DFT results

formula, space group, case, theory, result
Hg3Sb, Pmm2, constrained to the Ag3Sb lattice, GGA-PBE, density of states within about 0.2 eV of the Fermi level 0.404 states/eV per atom
AlInO3, R3c, -, r²SCAN, calculated band gap 3.10 eV